Crystal; Symmetry; Case; Functional; Atomic volume [Å³/atom]
ZnSbPO; #129; under 3 GPa; DFT-r2SCAN; 15.5